Simulation summary

DFT (PBEsol) predicts that Fe₃Ga₂Re₃ (space group Pmmm, no. 47) has a D(E) averaged from about 0.2 eV below to about 0.2 eV above EF of 0.982 states/eV per atom, a spin polarisation near the Fermi level of -16.24 % and a largest on-site spin moment of 2.304 μ_B. BEEF-vdW predicts that PbRhF6 (space group R-3m) has a D(E) averaged from about 0.2 eV below to about 0.2 eV above EF of 0.791 states/eV per atom, a spin polarisation near the Fermi level of -97.16 % and a largest on-site spin moment of 0.657 μ_B. TM gives Sc4RuCu2Zn (space group R-3m) a D(E) averaged from about 0.2 eV below to about 0.2 eV above EF of 0.679 states/eV per atom. WC gives Al₂Ir₂NiRu₃ (space group P4/mmm, no. 123) a D(E) averaged from about 0.2 eV below to about 0.2 eV above EF of 0.705 states/eV per atom. DFT-LDA gives ZrCuF6 (space group Fm-3m) (on the lattice of ZrAuF6) (remark: doubtful: the average over energy may be far from the value at the Fermi level itself, and can even change the other way) a D(E) averaged from about 0.2 eV below to about 0.2 eV above EF of 0.544 states/eV per atom. SCAN predicts that Ag₅Sn (space group R32, no. 155) has a D(E) averaged from about 0.2 eV below to about 0.2 eV above EF of 0.272 states/eV per atom. DFT-LDA predicts that Cu₃Pd₄Ta₂ (space group C2/m, no. 12) has a D(E) averaged from about 0.2 eV below to about 0.2 eV above EF of 0.284 states/eV per atom. DFT (PBEsol) gives BCo (space group I4₁/amd, no. 141) a D(E) averaged from about 0.2 eV below to about 0.2 eV above EF of 0.713 states/eV per atom. r2SCAN meta-GGA gives AlMo₄Ti (space group C2/m, no. 12) (-1.5% uniaxial strain along [001]) a D(E) averaged from about 0.2 eV below to about 0.2 eV above EF of 0.756 states/eV per atom, a total energy per atom referenced to zero strain of 3.094 meV per atom and an axial stress under uniaxial loading (tensile positive) of -4.065 GPa. DFT (PBEsol) predicts that Fe₃Pd₅Pt₂ (space group P4/mmm, no. 123) (on the lattice of Fe3Pt2Ni5) (remark: doubtful) has a D(E) averaged from about 0.2 eV below to about 0.2 eV above EF of 0.883 states/eV per atom, a MAE (positive for easy axis) of -0.139 meV per atom and a Ku of -1.900 MJ/m³. OFR2 gives CuTaW₂ (space group Fm3̄m, no. 225) (remark: doubtful) a D(E) averaged from about 0.2 eV below to about 0.2 eV above EF of 0.804 states/eV per atom. OFR2 gives Al₃Bi₃Pd (space group I4mm, no. 107) (remark: doubtful) a D(E) averaged from about 0.2 eV below to about 0.2 eV above EF of 0.529 states/eV per atom. HSE06 hybrid DFT gives As₂NiW (space group P6₃/mmc, no. 194) a D(E) averaged from about 0.2 eV below to about 0.2 eV above EF of 0.222 states/eV per atom, a Voigt–Reuss–Hill shear modulus of 92.50 GPa, a polycrystalline Young's modulus (Hill) of 236.8 GPa, an elastic stiffness constant C11 of 268.3 GPa, an elastic stiffness constant C12 of 108.8 GPa and an elastic stiffness constant C13 of 146.8 GPa. BLYP predicts that RhSn₂ (space group I4/mcm, no. 140) (+2% biaxial strain in the (110) plane, other dimensions held) has a D(E) averaged from about 0.2 eV below to about 0.2 eV above EF of 0.440 states/eV per atom. OFR2 gives GaSe₂Y₃ (space group Immm, no. 71) (at 3 GPa) a D(E) averaged from about 0.2 eV below to about 0.2 eV above EF of 0.216 states/eV per atom. rMS-RPBEl predicts that NScTi₂ (space group P6₃/mmc, no. 194) has a D(E) averaged from about 0.2 eV below to about 0.2 eV above EF of 1.046 states/eV per atom.